| crystal | symmetry | system | theory | result |
|---|---|---|---|---|
| tetragonal WTi | I41/amd | - | DFT (PBEsol) | DOS within ~0.4 eV of E_F 1.405 states/eV per atom |
| trigonal B5AlP5As | P3m1 | +1.5% uniaxial strain along [11-20] | r2SCAN meta-GGA | DOS within ~0.4 eV of E_F 0.052 states/eV per atom; strain energy E_s 2.637 meV per atom; uniaxial stress σ (positive in tension) 4.346 GPa |